[WC] Mg3Y in Pm-3m (remark: without LO-TO splitting): maximum zone-center phonon frequency (no LO-TO splitting) = 229 cm-1
[r²SCAN] BaYF5 in P4/mmm, -1.5% biaxial strain in the (001) plane: wavenumber of the lowest-lying optical phonon at the Brillouin zone centre (negative if imaginary) = 94.63 cm-1, mean clamped-ion dielectric constant = 2.559, isotropically averaged refractive index n(λ → ∞) = 1.600, signed birefringence (n_ε − n_ω) = -0.022
[r²SCAN] K4CdN2 in R-3m, #166: calculated band gap = 0.6 eV
[HSE] MoC in Cmcm: wavenumber of the lowest-lying optical phonon at the Brillouin zone centre (negative if imaginary) = 134.4 cm-1
[GGA-PBEsol] Li2LaBiTe4 in P2/m, #10 (remark: without LO-TO splitting): maximum zone-center phonon frequency (no LO-TO splitting) = 222 cm-1
[r²SCAN] thortveitite-type Sc2Ge2O7, +1.5% biaxial strain in the (100) plane (remark: without LO-TO splitting): maximum zone-center phonon frequency (no LO-TO splitting) = 1023 cm-1
[GGA-PBEsol] LuYRu2Si2 in P4mm: product of resistivity and electron mean free path in the ab plane = 15.95 10⁻¹⁶ Ω m², ρ_0λ along c = 16.69 10⁻¹⁶ Ω m², Poisson's ratio (Voigt–Reuss–Hill average) = 0.272, polycrystalline longitudinal elastic wave velocity v_l = 5.079 km s⁻¹, transverse elastic wave velocity in the polycrystal = 2.842 km s⁻¹, Debye temperature (elastic) = 357.3 K
[GGA-PBEsol] VS in P-6m2, #187, on the lattice of NbS: DOS near E_F (about ±0.2 eV) = 0.971 states/eV per atom, average band velocity magnitude at E_F = 2.893 10⁵ m/s
[GGA-PBEsol] Hf2TiSiO8 in I-4m2, #119, at 3 GPa: volume = 11 Å3/atom
[r²SCAN] Na2Bi2O2SSe in P4mm, #99, +1.5% uniaxial strain along [001]: strain energy per atom = 1.040 meV per atom, uniaxial normal stress (compression negative) = 1.162 GPa
[GGA-PBEsol] Ti2Pt2PbSi in R3m, #160: second-order elastic constant C13 = 105.4 GPa, second-order elastic constant C33 = 235.5 GPa, second-order elastic constant C44 = 56.19 GPa, Poisson's ratio (Voigt–Reuss–Hill average) = 0.328, polycrystalline longitudinal elastic wave velocity v_l = 4.613 km s⁻¹, transverse elastic wave velocity in the polycrystal = 2.333 km s⁻¹
[PET-OMat-S (machine-learned potential)] AuSnSb2 in Cmmm, at 2 GPa: volume = 26 Å3/atom
[GGA-PBEsol] BeCd4Se3Te2 in Imm2, #44, at 3 GPa: wavenumber of the lowest-lying optical phonon at the Brillouin zone centre (negative if imaginary) = 19.25 cm-1
[r²SCAN] Mg2ZnC3N6 in C2/m: calculated band gap = 3.5 eV
[r²SCAN] InGa3P3As in R3m, #160: lattice constant a = 3.962 angstrom, unit-cell edge length c = 39.17 angstrom, theoretical density = 4.602 g cm⁻³, ⟨d_NN⟩ = 2.406 angstrom
[GGA-PBEsol] Y2AuCu in P4/mmm, #123 (remark: without LO-TO splitting): maximum zone-center phonon frequency (no LO-TO splitting) = 161 cm-1
[HSE] WCo3AlCu in I4/mmm, #139 (remark: doubtful: it relaxed to a cell whose proportions differ from the given one's by over 8%): calculated band gap = 0.0 eV
[r²SCAN] TiPd4 in I4/m, #87: DOS near E_F (about ±0.2 eV) = 0.943 states/eV per atom, isotropically averaged Drude plasma energy = 2.728 eV, in-plane Drude plasma frequency = 2.698 eV, intraband plasma energy for polarisation parallel to the c axis = 2.788 eV, ρ_0λ averaged over transport directions = 14.90 10⁻¹⁶ Ω m², product of resistivity and electron mean free path in the ab plane = 16.15 10⁻¹⁶ Ω m²
[DFT-LDA] Na3AuO in Pm-3m, #221: volume = 18 Å3/atom
[HISS] PtGe2 in Pnnm, #58: DOS near E_F (about ±0.2 eV) = 0.256 states/eV per atom
[r²SCAN] Mg2Zn2S3Te in Amm2, #38, -3.6% uniaxial strain along [010], other dimensions held: ⟨d_NN⟩ = 2.396 angstrom, minimum first-shell distance around Zn = 2.338 angstrom, distance from zinc to the furthest atom in its first coordination sphere = 2.554 angstrom
[GGA-PBEsol] NiCu2In4 in R-3m, #166: volume = 19 Å3/atom
[PET-MAD-S 1.6 (machine-learned potential)] Ba4Zn5Bi in C2/m, #12: K_0 = 27 GPa
[GGA-PBEsol] InGa4P3Sb2 in R3m, #160, +3% biaxial strain in the (0001) plane, other dimensions held (remark: doubtful: differences from other cells or methods may come from unequal k-meshes, smearings or other settings): wavenumber of the lowest-lying optical phonon at the Brillouin zone centre (negative if imaginary) = 37.65 cm-1